## BaCrOsO6 [P312]
r2SCAN shifted to the HSE06 gap results
refractive index at 589 nm: 1.41

## Cs₂SeI₂Br₄ [I4/mmm]
r2SCAN+rVV10 shifted to the HSE06 gap results
refractive index at 589 nm: 1.96

## Sr₂N₂Cl [C2/c]
r2SCAN shifted to the HSE06 gap results
refractive index at 589 nm: 1.99

## RbNpS₂ (rubidium neptunium sulfide) [P6₃/mmc]
r2SCAN+rVV10 shifted to the HSE06 gap results
refractive index at 589 nm: 2.37

## ordered K₀.₅Na₀.₅O₃ [P1̄]
r2SCAN shifted to the HSE06 gap results
refractive index at 589 nm: 1.48
optical absorption coefficient for vertical transitions at a wavelength of 589 nm: 14 per μm

## Cs4PtP2 [R-3m]
r2SCAN+rVV10 shifted to the HSE06 gap results
refractive index at 589 nm: 2.96

## WOF₃ [C2/m]
r2SCAN+U+rVV10 shifted to the HSE06 gap results
refractive index at 589 nm: 1.69

## Cs₃Ca₂Cl₆ (cesium calcium chloride) [I4/mmm]
r2SCAN+rVV10 shifted to the HSE06 gap results
ordinary refractive index at 589 nm: 2.13
refractive index n_c at 589 nm: 1.95

## mackinawite (iron(II) sulfide)
r2SCAN+rVV10 shifted to the HSE06 gap results
ordinary refractive index at 589 nm: 3.65
refractive index n_c at 589 nm: 2.41

## C23H15NO [P-1]
r2SCAN+rVV10 shifted to the HSE06 gap results
refractive index at 589 nm: 2.87

## Na₃CeI₆ (sodium cerium iodide) [C2]
r2SCAN+U shifted to the HSE06 gap results
refractive index at 589 nm normal to the ab plane: 1.79
refractive index along the a axis at 589 nm: 1.80
refractive index n along [010] at λ = 589 nm: 1.80

## ZrB₁₂H₁₂ [C2/c]
r2SCAN shifted to the HSE06 gap results
refractive index at 589 nm: 1.33

## Tl₂CoBr₂F₂ [C2/m]
r2SCAN+U+rVV10 shifted to the HSE06 gap results
589 nm refractive index for polarization 48° off the c-axis: 2.06
refractive index n along [010] at λ = 589 nm: 2.08
RI at 589 nm (vibration direction 15° from a): 2.12

## palladium trichloride [C2/c]
r2SCAN shifted to the HSE06 gap results
refractive index at 589 nm: 2.90

## C28H26N4S4 [P-1]
r2SCAN+rVV10 shifted to the HSE06 gap results
refractive index at 589 nm: 1.21

## K₃NaPd₂F₉ (potassium sodium palladium fluoride) [P3̄m1]
r2SCAN shifted to the HSE06 gap results
refractive index at 589 nm: 1.73

## C₁₈H₈B₂N₄S₄ [P1̄]
r2SCAN+rVV10 shifted to the HSE06 gap results
refractive index at 589 nm: 1.84

## BeIn2Cl4 [I-42m]
r2SCAN+rVV10 shifted to the HSE06 gap results
refractive index at 589 nm: 2.13

## C₂₈H₂₂Br₄O₄ [P1̄]
r2SCAN+rVV10 shifted to the HSE06 gap results
refractive index at 589 nm: 1.62

## NiPdI₄ (nickel palladium iodide) [C2/m]
r2SCAN+U+rVV10 shifted to the HSE06 gap results
refractive index at 589 nm nearly normal to the ab plane: 1.68
RI at 589 nm (vibration direction 3° from a): 2.98
refractive index n along [010] at λ = 589 nm: 3.43

## TlBa3IrO6 [R-3c]
r2SCAN shifted to the HSE06 gap results
refractive index at 589 nm: 2.11

## KEuMnO₃ (potassium europium manganese oxide) [Cmcm]
r2SCAN+U shifted to the HSE06 gap results
refractive index at 589 nm: 0.77

## GdV₂O₄ (gadolinium vanadium oxide) [C2]
r2SCAN+U shifted to the HSE06 gap results
refractive index at 589 nm: 1.29

## Ca5NbN4F2 [Amm2]
r2SCAN shifted to the HSE06 gap results
refractive index along the a axis at 589 nm: 1.08
refractive index n along [010] at λ = 589 nm: 2.25
refractive index n_c at 589 nm: 2.25